First-principles data

[LC-ωPBE-D3(BJ)/SMD//B3LYP-D4 with no outer waters] the aqueous conversion of [Hg(CH3N5)(OH)(H2O)2]⁺ (distorted seesaw, singlet, ligand bound by 1 ring N, protonated at ring N) to [Hg(CH3N5)(OH)(H2O)]⁺ (T-shaped, singlet, ligand bound by 1 ring N, protonated at ring N), balanced by liquid water; ligand, in any protonation state: 5-aminotetrazolate (remark: not checked against measurements): ΔG°(25 °C) = -8.4 kJ mol⁻¹
[PBE0-D3(BJ)//ωB97X-D3(BJ)] gas-phase negative ion formation via e⁻ + SiBr2I2 → SiBr2I⁻ + I (remark: not checked against measurements): 0 K thermochemical threshold energy = -0.17 eV
[r²SCAN-D4//ωB97X-D3(BJ)] gas-phase reaction of In(OH) with a free electron to produce In and the OH⁻ anion (remark: not checked against measurements): 0 K thermochemical threshold energy = 2.35 eV
[r²SCAN-D4/SMD//B3LYP-D4] the aqueous cleavage of the Ge-Ge bond of GeH(GeH3)(OH)-GeH3 (a cluster model of germanium) by HF, 3 further explicit waters, etchant at 1 mol/L, direct path with no adduct (remark: this method missed its lab check): ΔG(separated reactants → reactant complex) at 25 °C = 15.7 kJ mol⁻¹, ΔG_TS vs. isolated reactants (Ge–F formation + Ge–Ge scission + 2 H transfers, T = 25 °C) = 127.7 kJ mol⁻¹, Gibbs free energy of the product complex relative to the separated reactants at 25 °C = 9.6 kJ mol⁻¹
[r²SCAN ΔSCF on r²SCAN+rVV10 geometries] H-terminated Si0.5Ge0.5(100)-(2×1) (one H per dimer atom), O atom (in C2H5O2; bonded to H and C) of reacted acetic acid (turned into C2H5O2 (with H from the slab, on Si)), θ = 0.82 nm⁻² (remark: one random arrangement of the alloy; other products may be lower): binding energy E_b of the oxygen 1s level with respect to the vacuum level of the surface without adsorbates (calibrated to one measured line) = 537.66 eV
[ωB97X-D3(BJ)] gaseous ZrF4(NHMe2)⁻, doublet, anion of: (dimethylamine)tetrafluorozirconium (remark: the ion is at best metastable): zero-point energy = 2.779 eV
[r²SCAN+rVV10//rev-vdW-DF2] decomposition of surface-bound CH3CHCO to surface-bound CH2CHCO and hydrogen adatom on Co(0001) (remark: the same calculation in rev-vdW-DF2 missed its lab check): barrier height from the adsorbed reactant to the transition state = 0.56 eV, TS energy vs. gas-phase reactant = -1.10 eV
[transition-state theory on rev-vdW-DF2//r²SCAN+rVV10] amorphous Al2O3 with 7.2 OH per nm², MoO2Cl2 adsorbed on a full inhibitor layer of 1,2-ethanedithiol (bound by ethanedithiol + OH* → C2H5S2* + H2O; 2.7 per nm²), 1.11 nm² cell, gas at 10 Pa (remark: not checked against measurements; one patch of a glass that a learned potential made; the slab has a lower form; with estimated vibrations): log10 of the fractional coverage of physisorbed or chemisorbed intact molecules in equilibrium with the gas at 400 °C, not counting reactions = -8.3